When Mg2Sc2Ni (space group I4/mmm, No. 139) is calculated with r2SCAN meta-GGA, the enthalpy of formation is -0.24 eV atom⁻¹.
When Ba4SbTe2I (space group I4/mmm, No. 139) is calculated with r²SCAN+D3(BJ), the enthalpy of formation is -1.94 eV atom⁻¹.
We ran HSE06 hybrid DFT on ZrIrSb (space group F-43m, No. 216) and found that its enthalpy of formation is -1.24 eV atom⁻¹.
We ran HSE06 hybrid DFT on SrCaPd2Au8 (space group Imm2, No. 44) and found that its enthalpy of formation is -0.50 eV atom⁻¹.